Relaxed structures from a DFT study of these cases:
- MoO2Cl2 adsorbed on a full inhibitor layer of (dimethylamino)dimethyl(octyl)silane (bound by SiMe2(nOct)(NMe2) + H* → SiC10H23* + C2H7N; 2.7 per nm²) on amorphous Al2O3 with 7.2 OH per nm²
- the reaction O-[C10H23Si]* + MoO2Cl2 → O-MoOCl2(O[C10H23Si])* at a full inhibitor layer of (dimethylamino)dimethyl(octyl)silane (bound by SiMe2(nOct)(NMe2) + H* → SiC10H23* + C2H7N; 2.7 per nm²) on amorphous Al2O3 with 7.2 OH per nm²
- the reaction O-H* + MoO2Cl2 → O-MoO2Cl* + HCl at a full inhibitor layer of (dimethylamino)dimethyl(octyl)silane (bound by SiMe2(nOct)(NMe2) + H* → SiC10H23* + C2H7N; 2.7 per nm²) on amorphous Al2O3 with 7.2 OH per nm²
- MoO2Cl2 adsorbed on a full inhibitor layer of (dimethylamino)dimethyl(octyl)silane (bound by SiMe2(nOct)(NMe2) + H* → SiC10H23* + C2H7N; 2.7 per nm²), less one molecule per cell, on amorphous Al2O3 with 7.2 OH per nm²
- the reaction O-H* + MoO2Cl2 → O-MoO2Cl* + HCl at a full inhibitor layer of (dimethylamino)dimethyl(octyl)silane (bound by SiMe2(nOct)(NMe2) + H* → SiC10H23* + C2H7N; 2.7 per nm²), less one molecule per cell, on amorphous Al2O3 with 7.2 OH per nm²
- the reaction O-[C10H23Si]* + MoO2Cl2 → O-MoOCl2(O[C10H23Si])* at a full inhibitor layer of (dimethylamino)dimethyl(octyl)silane (bound by SiMe2(nOct)(NMe2) + H* → SiC10H23* + C2H7N; 2.7 per nm²), less one molecule per cell, on amorphous Al2O3 with 7.2 OH per nm²

They can include metastable forms and reference structures, such as a clean host or a free molecule. Learned potentials proposed many of the starting structures, and made any amorphous part.

A slab (Al36C20Cl2H58MoO63Si2), relaxed in r2SCAN+rVV10 with the first 52 atoms held:
182
Lattice="10.3634 0 0 -0.0736 10.699 0 0 0 35" pbc="T T F"
H 0.559 4.656 6
H 9.607 0.713 6.199
H 5.632 10.403 6.731
O 0.467 5.129 6.829
O 9.748 10.666 6.761
H 9.216 6.821 7.071
O 5.081 10.394 7.52
H 5.85 3.325 7.611
H 1.074 0.032 7.696
O 8.667 6.339 7.703
O 9.895 2.857 7.856
O 7.309 9.059 7.923
O 7.394 1.112 8.008
O 5.21 2.731 8.013
O 2.407 3.369 8.13
Al 9.449 4.684 8.081
Al 1.776 5.05 8.104
O 2.843 6.349 8.106
Al 8.641 10.293 8.097
O 1.708 0.529 8.281
Al 1.059 2.227 8.485
Al 5.694 1.061 8.626
O 7.882 4.029 8.639
O 9.609 8.793 8.656
Al 8.473 2.212 8.85
Al 5.698 9.097 8.78
Al 8.071 7.672 8.858
O 3.776 9.044 9.201
Al 3.864 3.176 9.336
O 0.419 4.942 9.326
O 9.387 0.712 9.424
Al 3.141 7.388 9.432
O 4.031 1.361 9.509
O 6.329 7.542 9.528
Al 2.936 10.63 9.5
O 5.972 10.427 9.972
Al 6.879 4.149 10.114
O 0.801 2.328 10.245
O 5.134 4.168 10.174
Al 10.305 8.272 10.16
O 1.593 7.613 10.329
O 9.011 7.104 10.36
O 7.605 2.534 10.503
O 2.728 4.054 10.619
Al 0.226 0.58 10.739
O 4.096 6.629 10.674
Al 0.954 4.024 10.781
O 1.936 10.629 10.955
O 7.274 5.504 11.122
Al 5.875 6.843 11.183
O 9.971 9.604 11.252
Al 4.009 4.947 11.604
Al 5.885 10.126 11.64
Al 8.89 5.925 11.699
O 10.057 4.542 11.955
Al 8.016 1.818 12.088
Al 1.999 7.279 12.091
O 9.744 1.326 12.214
O 6.372 8.45 12.175
O 4.385 10.526 12.504
O 6.887 0.557 12.574
O 2.475 5.655 12.565
O 5.234 5.965 12.614
O 0.28 7.437 12.684
Al 2.547 10.393 12.704
O 4.522 3.559 12.753
Al 10.09 9.134 12.897
O 2.731 8.539 13.092
O 7.639 3.121 13.185
O 2.301 1.429 13.323
O 8.618 5.922 13.509
O 0.87 10.227 13.551
Al 0.388 1.208 13.721
Al 3.49 2.593 13.811
Al 6.013 3.329 13.776
Al 9.67 4.355 13.818
Al 7.065 8.505 13.846
Al 5.329 0.238 14.042
O 8.812 8.631 13.958
Al 2.267 5.369 14.31
Al 5.129 6.137 14.316
O 0.303 2.911 14.362
O 5.061 1.914 14.496
O 0.545 5.508 14.536
Al 9.969 7.043 14.458
H 1.245 3.255 14.657
O 2.634 3.752 14.776
O 6.497 7.142 14.766
O 6.592 9.976 14.767
O 9.376 0.929 14.928
O 6.045 4.712 14.903
O 3.498 6.578 14.863
O 3.824 10.025 14.917
Al 2.844 8.332 14.984
Al 7.638 5.627 15.095
O 1 8.028 15.233
O 8.649 4.134 15.354
Al 8.019 10.643 15.636
Al 9.111 2.501 15.886
O 8.849 6.753 15.923
H 3.748 10.262 15.853
H 0.898 8.116 16.192
O 7.542 1.544 16.331
H 8.562 7.612 16.307
H 2.788 2.504 16.744
O 8.44 9.381 16.747
O 3.021 8.486 16.76
H 6.903 1.731 17.022
H 5.898 7.138 16.991
H 0.541 5.118 17.205
H 4.515 6.077 17.196
H 5.838 9.844 17.241
O 10.001 2.455 17.339
H 6.224 4.456 17.544
H 2.284 1.041 17.631
H 8.87 9.581 17.581
C 2.451 2.122 17.709
C 5.144 6.812 17.717
H 7.675 5.319 18.049
Si 4.054 8.32 18.007
H 4.639 0.07 18.079
C 5.154 9.845 18.093
C 0.967 4.837 18.178
H 2.008 5.186 18.171
Si 0.87 2.954 18.272
H 9.41 7.036 18.272
H 3.252 2.286 18.434
C 6.713 4.93 18.408
H 0.705 7.518 18.579
H 5.561 2.375 18.748
C 5.836 6.101 18.88
C 10.206 7.003 19.022
H 5.766 9.858 19.001
H 7.806 3.233 19.202
C 0.193 5.543 19.299
H 8.312 9.09 19.447
H 9.979 9.683 19.392
C 6.945 3.855 19.474
H 9.62 5.01 19.511
H 6.455 6.801 19.457
H 5.074 5.727 19.57
C 3.158 8.168 19.646
C 5.709 2.978 19.656
H 4.821 3.616 19.718
H 2.621 7.22 19.731
H 2.439 8.979 19.795
C 0.562 2.406 20.036
C 9.249 9.151 20.019
H 0.629 1.317 20.114
H 4.095 0.824 20.175
H 0.774 5.482 20.227
C 9.762 7.739 20.278
H 9.941 2.706 20.403
H 7.203 4.337 20.427
H 3.887 8.222 20.462
H 1.312 2.831 20.71
H 6.512 1.299 20.757
H 8.984 7.148 20.776
C 5.721 2.053 20.868
H 8.791 0.291 21.006
O 3.137 4.856 20.973
H 0.24 7.788 20.981
C 4.375 1.367 21.084
H 3.608 2.137 21.221
C 9.002 9.969 21.283
H 7.003 9.261 21.617
H 5.98 2.631 21.766
H 9.942 10.061 21.843
H 5.001 10.3 22.133
C 7.929 9.387 22.195
C 4.355 0.413 22.269
H 3.293 10.663 22.398
Mo 3.491 5.372 22.532
Cl 5.477 6.429 22.549
H 8.221 8.384 22.521
H 7.427 0.564 23.116
H 4.611 0.93 23.197
Cl 1.82 6.673 23.283
C 7.667 10.26 23.414
O 3.594 3.991 23.475
H 8.572 10.362 24.017
H 6.885 9.843 24.051

A slab (Al36C20Cl2H58MoO63Si2), relaxed in r2SCAN+rVV10 with the first 52 atoms held:
182
Lattice="10.3634 0 0 -0.0736 10.699 0 0 0 35" pbc="T T F"
H 0.559 4.656 6
H 9.607 0.713 6.199
H 5.632 10.403 6.731
O 0.467 5.129 6.829
O 9.748 10.666 6.761
H 9.216 6.821 7.071
O 5.081 10.394 7.52
H 5.85 3.325 7.611
H 1.074 0.032 7.696
O 8.667 6.339 7.703
O 9.895 2.857 7.856
O 7.309 9.059 7.923
O 7.394 1.112 8.008
O 5.21 2.731 8.013
O 2.407 3.369 8.13
Al 9.449 4.684 8.081
Al 1.776 5.05 8.104
O 2.843 6.349 8.106
Al 8.641 10.293 8.097
O 1.708 0.529 8.281
Al 1.059 2.227 8.485
Al 5.694 1.061 8.626
O 7.882 4.029 8.639
O 9.609 8.793 8.656
Al 8.473 2.212 8.85
Al 5.698 9.097 8.78
Al 8.071 7.672 8.858
O 3.776 9.044 9.201
Al 3.864 3.176 9.336
O 0.419 4.942 9.326
O 9.387 0.712 9.424
Al 3.141 7.388 9.432
O 4.031 1.361 9.509
O 6.329 7.542 9.528
Al 2.936 10.63 9.5
O 5.972 10.427 9.972
Al 6.879 4.149 10.114
O 0.801 2.328 10.245
O 5.134 4.168 10.174
Al 10.305 8.272 10.16
O 1.593 7.613 10.329
O 9.011 7.104 10.36
O 7.605 2.534 10.503
O 2.728 4.054 10.619
Al 0.226 0.58 10.739
O 4.096 6.629 10.674
Al 0.954 4.024 10.781
O 1.936 10.629 10.955
O 7.274 5.504 11.122
Al 5.875 6.843 11.183
O 9.971 9.604 11.252
Al 4.009 4.947 11.604
Al 5.888 10.121 11.641
Al 8.888 5.931 11.702
O 10.053 4.547 11.955
Al 8.016 1.814 12.087
Al 1.992 7.275 12.089
O 9.745 1.327 12.212
O 6.375 8.449 12.185
O 4.388 10.526 12.505
O 6.892 0.548 12.578
O 2.468 5.649 12.559
O 5.235 5.967 12.616
O 0.272 7.437 12.682
Al 2.55 10.391 12.699
O 4.52 3.561 12.755
Al 10.087 9.134 12.899
O 2.734 8.536 13.08
O 7.635 3.117 13.181
O 2.302 1.43 13.318
O 8.615 5.933 13.515
O 0.874 10.225 13.544
Al 0.393 1.205 13.713
Al 3.492 2.591 13.812
Al 6.013 3.33 13.775
Al 9.674 4.368 13.814
Al 7.065 8.509 13.863
Al 5.331 0.233 14.048
O 8.814 8.637 13.975
O 0.297 2.912 14.349
Al 2.265 5.362 14.305
Al 5.131 6.136 14.32
O 5.063 1.911 14.494
O 0.547 5.512 14.539
Al 9.967 7.047 14.469
H 1.236 3.252 14.654
O 2.63 3.745 14.78
O 3.493 6.572 14.847
O 6.496 7.144 14.784
O 6.596 9.983 14.788
O 9.382 0.92 14.925
O 6.046 4.711 14.901
O 3.833 10.01 14.913
Al 2.849 8.327 14.965
Al 7.638 5.627 15.108
O 0.998 8.039 15.218
O 8.65 4.136 15.342
Al 8.027 10.646 15.655
Al 9.139 2.51 15.853
O 8.858 6.749 15.943
H 3.737 10.239 15.851
H 0.902 8.16 16.172
H 2.518 1.623 16.251
O 7.582 1.562 16.355
H 8.571 7.592 16.356
O 3.013 8.477 16.737
O 8.443 9.412 16.804
H 6.932 1.791 17.022
H 5.651 6.911 16.963
H 1.976 0.228 17.21
H 4.293 5.817 17.189
C 2.328 1.263 17.267
O 10.098 2.507 17.26
H 2.248 4.404 17.254
H 6.131 4.18 17.581
H 5.725 9.674 17.649
H 8.827 9.655 17.649
C 4.918 6.558 17.702
H 3.286 1.267 17.796
H 7.452 5.335 17.768
Si 1.105 2.416 18.108
Si 3.869 8.078 18.061
C 1.885 4.106 18.242
C 6.651 4.813 18.314
C 5.06 9.467 18.495
H 1.146 4.841 18.57
C 5.67 5.867 18.838
H 4.537 10.387 18.769
H 2.734 4.135 18.931
H 0.199 10.425 18.939
H 8.176 3.435 18.987
H 6.124 2.125 19.209
H 9.196 0.683 19.267
H 2.01 6.982 19.296
H 5.7 9.189 19.339
C 7.289 3.939 19.392
H 6.23 6.596 19.438
H 4.947 5.401 19.519
C 2.715 7.791 19.506
C 10.182 0.412 19.671
H 2.136 8.693 19.728
C 0.672 1.683 19.785
C 6.335 2.895 19.967
H 9.275 8.529 20.065
H 5.367 3.358 20.195
H 7.652 4.581 20.205
H 1.59 1.461 20.346
H 0.118 2.425 20.377
H 3.271 7.525 20.411
H 7.979 9.523 20.724
O 0.256 5.41 20.912
C 8.999 9.167 20.917
H 7.856 1.79 21.021
C 9.942 10.364 20.99
H 5.826 0.356 21.069
C 6.871 2.231 21.227
H 8.234 6.528 21.333
H 0.567 10.025 21.329
H 6.291 8.065 21.471
H 9.658 0.364 21.757
C 5.946 1.165 21.8
H 5.847 5.58 21.751
H 4.948 1.596 21.944
Cl 2.951 3.91 21.897
H 7.04 3.006 21.985
C 8.092 7.142 22.231
C 9.05 8.329 22.192
Mo 0.934 4.811 22.324
H 10.076 7.968 22.315
C 6.618 7.516 22.362
C 5.727 6.298 22.567
H 4.671 6.572 22.616
H 7.434 0.132 22.989
C 6.456 0.602 23.119
H 8.358 6.503 23.084
H 8.854 8.975 23.058
H 6.497 8.205 23.205
Cl 9.881 3.354 23.29
O 1.15 6.121 23.347
H 5.98 5.783 23.498
H 5.705 10.549 23.527
H 6.566 1.395 23.863

A slab (Al36C20H58O61Si2), relaxed in r2SCAN+rVV10 with the first 52 atoms held:
177
Lattice="10.3634 0 0 -0.0736 10.699 0 0 0 32.5" pbc="T T F"
H 0.559 4.656 6
H 9.607 0.713 6.199
H 5.632 10.403 6.731
O 0.467 5.129 6.829
O 9.748 10.666 6.761
H 9.216 6.821 7.071
O 5.081 10.394 7.52
H 5.85 3.325 7.611
H 1.074 0.032 7.696
O 8.667 6.339 7.703
O 9.895 2.857 7.856
O 7.309 9.059 7.923
O 7.394 1.112 8.008
O 5.21 2.731 8.013
O 2.407 3.369 8.13
Al 9.449 4.684 8.081
Al 1.776 5.05 8.104
O 2.843 6.349 8.106
Al 8.641 10.293 8.097
O 1.708 0.529 8.281
Al 1.059 2.227 8.485
Al 5.694 1.061 8.626
O 7.882 4.029 8.639
O 9.609 8.793 8.656
Al 8.473 2.212 8.85
Al 5.698 9.097 8.78
Al 8.071 7.672 8.858
O 3.776 9.044 9.201
Al 3.864 3.176 9.336
O 0.419 4.942 9.326
O 9.387 0.712 9.424
Al 3.141 7.388 9.432
O 4.031 1.361 9.509
O 6.329 7.542 9.528
Al 2.936 10.63 9.5
O 5.972 10.427 9.972
Al 6.879 4.149 10.114
O 0.801 2.328 10.245
O 5.134 4.168 10.174
Al 10.305 8.272 10.16
O 1.593 7.613 10.329
O 9.011 7.104 10.36
O 7.605 2.534 10.503
O 2.728 4.054 10.619
Al 0.226 0.58 10.739
O 4.096 6.629 10.674
Al 0.954 4.024 10.781
O 1.936 10.629 10.955
O 7.274 5.504 11.122
Al 5.875 6.843 11.183
O 9.971 9.604 11.252
Al 4.009 4.947 11.604
Al 5.888 10.123 11.642
Al 8.889 5.931 11.702
O 10.054 4.545 11.955
Al 8.017 1.815 12.086
Al 1.991 7.274 12.088
O 9.745 1.327 12.213
O 6.374 8.448 12.184
O 4.39 10.528 12.505
O 6.896 0.548 12.577
O 2.466 5.647 12.558
O 5.235 5.967 12.614
O 0.272 7.435 12.681
Al 2.55 10.394 12.701
O 4.516 3.562 12.757
Al 10.089 9.132 12.899
O 2.731 8.537 13.077
O 7.633 3.117 13.179
O 2.302 1.432 13.318
O 8.614 5.932 13.513
O 0.873 10.227 13.545
Al 0.393 1.208 13.716
Al 3.489 2.592 13.818
Al 6.011 3.331 13.773
Al 9.671 4.363 13.813
Al 7.064 8.507 13.86
Al 5.33 0.233 14.05
O 8.813 8.635 13.971
Al 2.264 5.36 14.303
Al 5.129 6.138 14.317
O 0.3 2.914 14.353
O 5.062 1.912 14.497
O 0.546 5.511 14.536
Al 9.965 7.043 14.467
H 1.238 3.254 14.663
O 2.631 3.746 14.791
O 3.491 6.573 14.84
O 6.492 7.147 14.787
O 6.599 9.982 14.785
O 9.386 0.927 14.929
O 6.046 4.713 14.896
O 3.827 10.016 14.908
Al 2.844 8.326 14.959
Al 7.636 5.628 15.1
O 0.993 8.039 15.212
O 8.642 4.134 15.337
Al 8.034 10.643 15.649
H 3.718 10.251 15.843
Al 9.127 2.512 15.864
O 8.855 6.743 15.942
H 0.896 8.167 16.166
O 7.571 1.549 16.35
H 2.616 1.644 16.388
H 8.574 7.589 16.35
O 3.008 8.471 16.728
O 8.492 9.406 16.779
H 1.662 0.243 16.93
H 6.927 1.761 17.028
H 5.606 6.759 16.975
H 4.144 5.815 17.188
C 2.184 1.146 17.262
O 10.051 2.543 17.292
H 2.243 4.347 17.423
H 5.92 9.421 17.36
H 5.84 4.092 17.493
H 8.849 9.646 17.636
C 4.831 6.491 17.708
H 7.272 5.049 17.848
H 3.008 0.829 17.908
Si 3.931 8.113 18.018
Si 1.036 2.335 18.157
C 5.258 9.428 18.231
C 6.381 4.594 18.306
H 4.841 10.433 18.345
C 1.922 3.961 18.394
C 5.494 5.72 18.849
H 7.606 2.914 18.883
H 1.267 4.704 18.856
H 5.138 2.263 18.964
H 2.811 3.853 19.022
H 5.882 9.232 19.108
H 0.358 10.229 19.232
H 9.259 0.397 19.25
C 6.829 3.55 19.327
H 4.717 5.309 19.501
H 6.099 6.385 19.476
H 2.096 7.272 19.463
C 2.875 8.034 19.558
H 2.385 8.994 19.75
C 10.207 0.271 19.793
C 0.588 1.61 19.825
C 5.681 2.678 19.827
H 6.779 0.859 20.182
H 7.31 4.044 20.178
H 1.51 1.494 20.411
H 10.345 2.346 20.371
H 4.95 3.296 20.361
H 3.476 7.789 20.438
H 4.306 0.408 20.478
C 6.118 1.538 20.736
H 8.335 8.987 20.666
H 9.958 8.319 20.782
H 7.544 6.693 21.099
C 9.851 10.431 21.191
C 4.943 0.749 21.303
C 9.262 9.027 21.251
H 5.914 9.567 21.534
H 6.718 1.94 21.563
H 9.255 0.43 21.709
H 0.427 10.439 21.759
H 4.322 1.418 21.909
H 6.026 4.978 22.065
C 5.308 10.252 22.133
C 7.368 6.691 22.179
H 6.57 7.421 22.361
H 7.691 4.566 22.483
H 4.455 9.69 22.519
C 6.903 5.311 22.624
H 9.471 6.505 22.58
C 8.996 8.605 22.695
C 8.635 7.138 22.9
H 5.916 10.566 22.985
H 8.194 9.233 23.102
H 9.889 8.832 23.288
H 6.644 5.314 23.685
H 8.511 6.956 23.974

A slab (Al36C20H58O61Si2), relaxed in r2SCAN+rVV10 with the first 52 atoms held:
177
Lattice="10.3634 0 0 -0.0736 10.699 0 0 0 32.5" pbc="T T F"
H 0.559 4.656 6
H 9.607 0.713 6.199
H 5.632 10.403 6.731
O 0.467 5.129 6.829
O 9.748 10.666 6.761
H 9.216 6.821 7.071
O 5.081 10.394 7.52
H 5.85 3.325 7.611
H 1.074 0.032 7.696
O 8.667 6.339 7.703
O 9.895 2.857 7.856
O 7.309 9.059 7.923
O 7.394 1.112 8.008
O 5.21 2.731 8.013
O 2.407 3.369 8.13
Al 9.449 4.684 8.081
Al 1.776 5.05 8.104
O 2.843 6.349 8.106
Al 8.641 10.293 8.097
O 1.708 0.529 8.281
Al 1.059 2.227 8.485
Al 5.694 1.061 8.626
O 7.882 4.029 8.639
O 9.609 8.793 8.656
Al 8.473 2.212 8.85
Al 5.698 9.097 8.78
Al 8.071 7.672 8.858
O 3.776 9.044 9.201
Al 3.864 3.176 9.336
O 0.419 4.942 9.326
O 9.387 0.712 9.424
Al 3.141 7.388 9.432
O 4.031 1.361 9.509
O 6.329 7.542 9.528
Al 2.936 10.63 9.5
O 5.972 10.427 9.972
Al 6.879 4.149 10.114
O 0.801 2.328 10.245
O 5.134 4.168 10.174
Al 10.305 8.272 10.16
O 1.593 7.613 10.329
O 9.011 7.104 10.36
O 7.605 2.534 10.503
O 2.728 4.054 10.619
Al 0.226 0.58 10.739
O 4.096 6.629 10.674
Al 0.954 4.024 10.781
O 1.936 10.629 10.955
O 7.274 5.504 11.122
Al 5.875 6.843 11.183
O 9.971 9.604 11.252
Al 4.009 4.947 11.604
Al 5.876 10.12 11.64
Al 8.891 5.925 11.703
O 10.066 4.551 11.956
Al 8.005 1.815 12.091
Al 1.997 7.283 12.084
O 9.727 1.311 12.208
O 6.369 8.455 12.194
O 4.38 10.547 12.501
O 6.868 0.553 12.585
O 2.473 5.651 12.559
O 5.237 5.971 12.616
O 0.289 7.444 12.681
Al 2.545 10.398 12.692
O 4.495 3.596 12.799
Al 10.097 9.145 12.902
O 2.747 8.537 13.076
O 7.603 3.118 13.171
O 2.297 1.44 13.302
O 8.627 5.933 13.509
O 0.887 10.239 13.532
Al 0.372 1.225 13.726
Al 3.507 2.549 13.788
Al 6.013 3.346 13.803
Al 9.702 4.345 13.83
Al 7.076 8.522 13.872
Al 5.368 0.24 14.033
O 8.823 8.622 13.96
Al 2.258 5.401 14.293
Al 5.145 6.157 14.319
O 0.222 2.888 14.375
O 5.058 1.915 14.5
O 0.557 5.523 14.544
Al 9.962 7.053 14.456
H 1.623 3.343 14.833
O 2.585 3.717 14.787
O 3.499 6.565 14.849
O 6.5 7.159 14.796
O 6.62 9.996 14.797
O 6.039 4.729 14.919
O 3.878 10.008 14.906
O 9.424 0.843 14.964
Al 2.853 8.343 14.955
Al 7.652 5.635 15.093
O 1.006 8.042 15.206
O 8.641 4.154 15.343
Al 8.032 10.66 15.705
Al 9.25 2.516 15.792
O 8.863 6.758 15.934
H 3.854 10.149 15.865
H 0.898 8.196 16.154
O 7.623 1.598 16.332
H 8.573 7.599 16.352
O 3.026 8.509 16.716
O 8.404 9.384 16.826
H 6.994 1.875 17
H 1.305 5.4 17.078
H 4.036 5.914 17.137
O 10.153 2.567 17.257
H 5.61 6.669 17.266
H 2.437 4.091 17.473
H 5.873 9.451 17.585
H 8.574 4.78 17.731
H 8.798 9.577 17.678
H 4.803 3.768 17.785
C 4.685 6.463 17.827
H 6.433 4.39 17.89
C 1.622 4.705 17.864
Si 3.835 8.126 18.077
Si 0.183 3.643 18.412
C 5.14 9.437 18.398
C 5.536 4.191 18.485
H 4.7 10.435 18.497
H 9.983 6.709 18.553
C 9.058 4.758 18.713
H 2.02 5.296 18.691
C 5.011 5.534 18.995
H 8.303 6.753 19.029
H 6.543 2.403 19.165
C 9.242 6.202 19.183
H 4.09 1.969 19.3
H 5.694 9.234 19.32
H 8.36 4.245 19.384
H 1.847 7.36 19.366
C 2.638 8.098 19.514
C 5.855 3.163 19.565
H 4.118 5.374 19.61
H 2.158 9.075 19.62
H 5.763 5.984 19.656
H 1.479 2.012 19.773
C 0.657 2.708 19.96
C 4.637 2.44 20.128
H 10.172 2.128 20.332
H 6.405 3.645 20.383
H 3.136 7.871 20.461
H 10.195 8.416 20.527
H 3.94 3.157 20.578
C 9.636 6.345 20.647
H 3.353 0.088 20.739
H 5.783 0.724 20.709
H 0.967 3.385 20.761
H 0.291 5.966 20.804
H 8.517 8.146 20.97
C 5.018 1.377 21.149
C 9.541 7.784 21.138
H 8.981 5.711 21.26
H 0.042 10.504 21.519
C 3.851 0.518 21.615
H 5.492 1.854 22.016
H 3.102 1.149 22.107
H 4.953 9.454 22.061
C 4.217 10.098 22.549
C 9.885 7.947 22.614
C 0.163 10.432 22.605
H 0.644 1.858 22.847
H 0.577 7.687 22.772
H 1.206 10.144 22.774
H 3.38 9.469 22.856
H 9.312 1.422 23.037
H 8.571 9.613 22.978
C 10.335 1.092 23.237
H 9.303 7.218 23.188
C 9.618 9.344 23.168
H 4.681 10.5 23.454
H 0.097 1.05 24.321
H 9.733 9.326 24.257

A slab (Al36C20Cl2H58MoO63Si2), relaxed in r2SCAN+rVV10 with the first 52 atoms held:
182
Lattice="10.3634 0 0 -0.0736 10.699 0 0 0 35" pbc="T T F"
H 0.559 4.656 6
H 9.607 0.713 6.199
H 5.632 10.403 6.731
O 0.467 5.129 6.829
O 9.748 10.666 6.761
H 9.216 6.821 7.071
O 5.081 10.394 7.52
H 5.85 3.325 7.611
H 1.074 0.032 7.696
O 8.667 6.339 7.703
O 9.895 2.857 7.856
O 7.309 9.059 7.923
O 7.394 1.112 8.008
O 5.21 2.731 8.013
O 2.407 3.369 8.13
Al 9.449 4.684 8.081
Al 1.776 5.05 8.104
O 2.843 6.349 8.106
Al 8.641 10.293 8.097
O 1.708 0.529 8.281
Al 1.059 2.227 8.485
Al 5.694 1.061 8.626
O 7.882 4.029 8.639
O 9.609 8.793 8.656
Al 8.473 2.212 8.85
Al 5.698 9.097 8.78
Al 8.071 7.672 8.858
O 3.776 9.044 9.201
Al 3.864 3.176 9.336
O 0.419 4.942 9.326
O 9.387 0.712 9.424
Al 3.141 7.388 9.432
O 4.031 1.361 9.509
O 6.329 7.542 9.528
Al 2.936 10.63 9.5
O 5.972 10.427 9.972
Al 6.879 4.149 10.114
O 0.801 2.328 10.245
O 5.134 4.168 10.174
Al 10.305 8.272 10.16
O 1.593 7.613 10.329
O 9.011 7.104 10.36
O 7.605 2.534 10.503
O 2.728 4.054 10.619
Al 0.226 0.58 10.739
O 4.096 6.629 10.674
Al 0.954 4.024 10.781
O 1.936 10.629 10.955
O 7.274 5.504 11.122
Al 5.875 6.843 11.183
O 9.971 9.604 11.252
Al 4.009 4.947 11.604
Al 5.886 10.126 11.639
Al 8.895 5.927 11.706
O 10.055 4.535 11.957
Al 8.016 1.817 12.088
Al 1.984 7.282 12.075
O 9.733 1.305 12.231
O 6.362 8.45 12.187
O 2.458 5.648 12.536
O 4.378 10.543 12.483
O 6.879 0.566 12.565
O 5.235 5.965 12.615
O 0.265 7.43 12.666
Al 2.543 10.387 12.704
O 4.5 3.588 12.795
Al 10.09 9.136 12.901
O 2.736 8.524 13.07
O 7.641 3.107 13.211
O 2.277 1.449 13.287
O 8.607 5.91 13.514
O 0.881 10.228 13.542
Al 0.382 1.207 13.75
Al 3.5 2.543 13.781
Al 6.017 3.332 13.799
Al 9.669 4.326 13.827
Al 7.054 8.509 13.865
Al 5.306 0.227 14.037
O 8.805 8.621 13.955
Al 2.237 5.412 14.264
Al 5.132 6.142 14.319
O 0.166 2.86 14.423
O 5.052 1.91 14.492
O 0.535 5.512 14.511
Al 9.947 7.05 14.456
O 2.589 3.74 14.755
O 3.482 6.553 14.829
O 6.483 7.148 14.797
O 6.57 9.993 14.754
H 1.667 3.35 14.889
O 6.041 4.715 14.916
O 3.775 10.048 14.861
Al 2.836 8.331 14.965
O 9.449 0.787 15.058
Al 7.64 5.638 15.102
O 0.984 8.04 15.2
O 8.647 4.156 15.403
Al 7.968 10.619 15.701
Al 9.2 2.492 15.762
H 3.647 10.303 15.792
O 8.846 6.762 15.928
H 0.781 8.454 16.058
O 7.602 1.598 16.305
H 8.525 7.611 16.321
O 3.096 8.483 16.697
H 0.788 5.639 16.794
O 8.152 9.278 16.786
Cl 2.489 1.482 16.878
H 6.964 1.875 16.968
H 2.062 4.437 17.14
H 3.904 5.795 17.102
O 10.142 2.503 17.354
H 5.489 6.483 17.352
O 0.468 9.886 17.37
C 1.239 5.016 17.564
H 8.174 4.54 17.702
H 8.473 9.427 17.68
H 6.044 4.15 17.784
H 4.421 3.513 17.884
C 4.524 6.297 17.851
H 5.874 9.242 17.9
Mo 0.634 0.69 18.134
Si 3.735 7.999 18.111
H 1.662 5.664 18.333
Si 0.018 3.877 18.359
C 5.223 3.961 18.486
H 9.457 6.698 18.484
C 8.714 4.66 18.644
C 5.057 9.219 18.628
H 4.633 10.226 18.71
H 7.739 6.586 18.768
C 4.75 5.321 19.008
H 6.306 2.187 19.069
C 8.703 6.143 19.053
H 1.457 7.607 19.072
Cl 8.899 0.607 19.215
H 8.167 4.064 19.382
O 1.534 0.442 19.53
C 5.687 2.962 19.543
C 2.423 7.948 19.452
H 3.909 1.755 19.609
H 3.826 5.195 19.584
H 5.489 8.968 19.602
H 5.495 5.72 19.709
H 1.812 2.938 19.849
H 2.267 8.947 19.865
C 0.799 3.327 19.96
C 4.585 2.251 20.318
H 6.353 3.466 20.254
H 2.714 7.294 20.28
H 9.713 8.369 20.412
H 0.885 4.249 20.546
C 8.911 6.383 20.541
H 7.962 8.315 20.499
H 0.215 2.625 20.553
H 5.832 0.554 20.725
H 3.978 2.976 20.872
H 9.869 5.958 20.865
C 8.876 7.861 20.905
H 8.136 5.846 21.104
H 3.37 10.616 21.199
C 5.151 1.212 21.28
H 0.114 10.217 21.414
C 4.089 0.361 21.963
H 5.769 1.711 22.038
H 5.236 9.29 22.231
H 8.133 10.103 22.298
H 9.522 1.581 22.421
C 8.925 8.102 22.409
C 10.269 10.278 22.486
H 3.44 1.003 22.569
H 0.909 1.538 22.655
H 9.806 7.6 22.829
C 8.953 9.576 22.803
C 4.616 9.963 22.831
C 10.336 1.039 22.912
H 8.053 7.619 22.866
H 0.725 9.749 22.987
H 3.843 9.361 23.312
H 5.252 10.38 23.615
H 8.756 9.668 23.877
H 10.188 1.135 23.991
